Computed values

Compound; Space group; Case; Functional; Remark; Result
trigonal RuAl5; P-3m1; -; r2SCAN; -; "electronic density of states near the Fermi level (within about 0.2 eV) 0.421 states/eV per atom; Drude plasma energy ħω_p averaged over directions 8.550 eV; in-plane Drude plasma frequency 8.625 eV; ω_p ∥ c 8.397 eV; bulk resistivity × MFP, directional mean 7.424 10⁻¹⁶ Ω m²; in-plane ρ_0 × λ (⊥ c) 7.472 10⁻¹⁶ Ω m²"
monoclinic C2BiO3; C2/m; -2.4% equibiaxial strain in (100), other strain components zero; MACE-MPA-0+D3(BJ) (machine-learned potential); -; "E_strained − E_unstrained 8.845 meV per atom; average of the two in-plane principal stresses (tension taken as positive) -4.370 GPa"
InGa3NP2As; Pmm2; -1.5% biaxial strain in the (001) plane; MACE-MPA-0 (machine-learned potential); -; lowest ω_opt(Γ) (< 0 if imaginary) 67.26 1/cm
tetragonal Li2BaTiO4; I-42m; -; PBEsol; -; "elastic constant C13 49.81 GPa; elastic constant C33 120.0 GPa; elastic constant C44 24.38 GPa; Poisson's ratio (Hill) 0.321; polycrystalline P-wave velocity 5.442 km/s; v_t (polycrystal) 2.793 km/s"
CaZn3W4O16; P2; -; r2SCAN; -; static relative permittivity 17.8
orthorhombic HfTi3Zr4N2; Fmmm; -; PBEsol; -; lowest ω_opt(Γ) (< 0 if imaginary) 64.95 1/cm
RbTaO3; Pm-3m; -; HSE06; -; computed E_g 3.35 eV
PtRh4Ti5; P4/mmm; -; OFR2; -; V/N 14.8 A^3/atom
Au3TaSe2Te2; Cmm2; -; PBEsol; -; ΔE_f -0.24 eV/atom
copper molybdate-III; P-1; -4.5% equibiaxial strain in (010); HSE12; not the ground state; computed E_g 3.58 eV
Ag2InSnSb2; R3m; -2.25% uniaxial strain along [0001], other dimensions held; BEEF-vdW; -; "electronic density of states near the Fermi level (within about 0.2 eV) 0.426 states/eV per atom; E_strained − E_unstrained 2.112 meV per atom; uniaxial stress (tension positive) -1.231 GPa"
monoclinic Hg3Se2Te; C2; -; PBEsol; -; lowest ω_opt(Γ) (< 0 if imaginary) 24.44 1/cm
rhombohedral LuAuO2; R-3m; -; N12; -; "hole effective mass m_h* harmonically averaged over directions 0.534 m0; shear modulus (VRH average) 34.86 GPa; VRH-averaged elastic modulus E 96.09 GPa; elastic constant C11 190.9 GPa; elastic constant C12 66.64 GPa"
PbGe2Si3N8; R-3m; -; PET-OMat-S+D3(BJ) (machine-learned potential); -; V/N 10.0 A^3/atom
monoclinic NbSeS; Pm; -; r2SCAN+D3(BJ); doubtful: the cell and its end members may not have kept one structure; energy of mixing ΔE_mix (reference states: NbSe2 and NbS2, both in space group R3m) -2.079 meV per atom
Mg2Sn2Se3Te; Cm; -; PBEsol; doubtful: the gap is so narrow that the bands may be inverted; hole effective mass m_h* harmonically averaged over directions 0.238 m0
BaAs; P-6m2; -; LDA; -; lowest ω_opt(Γ) (< 0 if imaginary) 83.62 1/cm
orthorhombic Rb2GeClBr3; Immm; -; BEEF-vdW; -; computed E_g 1.63 eV
orthorhombic Co4HfTaSi4; Cmmm; -; mBEEF; -; electronic density of states near the Fermi level (within about 0.2 eV) 0.376 states/eV per atom
tetragonal K2CdSnS4; I-42m; -; LDA; -; V/N 23.5 A^3/atom
tetragonal AgCd2AlO4; I-42m; -; mBEEF; -; V/N 14.7 A^3/atom
MgCu2GeSe4; I-42m; -; r2SCAN; -; V/N 22.6 A^3/atom
cubic ScAgPdIn; F-43m; -; PBEsol; -; lowest ω_opt(Γ) (< 0 if imaginary) 87.59 1/cm
Cs2PtI2Br2; Pmm2; -; LAK; -; ΔE_f -1.42 eV/atom